{"compound": "tetragonal CdZn2SiAs2S2", "space_group": "#115", "method": "DFT-r2SCAN", "volume per atom [Å³ per atom]": 21.9}
{"compound": "tetragonal BaCaZn", "space_group": "#129", "system": "(001) surface", "method": "RPBE", "N adsorption energy (RPBE) [eV]": -0.42}
{"compound": "orthorhombic Ca2SnSeI4", "space_group": "#63", "method": "DFT-r2SCAN", "magnetization M [Bohr magnetons per atom]": 0.00}
{"compound": "monoclinic Mg4ZnO5", "space_group": "#12", "method": "DFT-HSE06", "theoretical E_g [eV]": 5.54}
{"compound": "tetragonal KGaTe2", "space_group": "#140", "system": "(110) surface", "method": "DFT-r2SCAN", "E_vac − E_VBM [eV]": 3.30}
{"compound": "rhombohedral hafnium tetrafluoride", "space_group": "#160", "system": "(11-20) surface", "method": "r²SCAN+rVV10", "E_vac − E_VBM [eV]": 10.94}
{"compound": "orthorhombic RbMo2O4F5", "space_group": "#44", "method": "HSE06+D3", "theoretical E_g [eV]": 4.54}
{"compound": "HP-Bi2O3", "space_group": "P31c", "experiment": "Bi2O3 (monoclinic, P21/c): density = 9.04 g/cm³; Bi2O3 (β, tetragonal, P-421c): band gap = 2.58 eV", "method": "DFT-HSE06", "theoretical E_g (direct) [eV]": 2.73, "density [g/cm³]": 9.48, "signed distance to the hull of all other phases (positive above) [meV atom⁻¹]": 51}